{"formula": "TbTi4N6", "sg": "C2/m", "xc": "r²SCAN", "enthalpy of formation [eV per atom]": -1.75}
{"formula": "Y24Al7ReO48", "sg": "P1", "xc": "r²SCAN", "calculated band-gap energy [eV]": 1.55}